formula, symmetry, theory, atomic volume [Å^3/atom]
Fe(OH)Cl2·H2O, "P1, No. 1", r²SCAN+rVV10, 12.5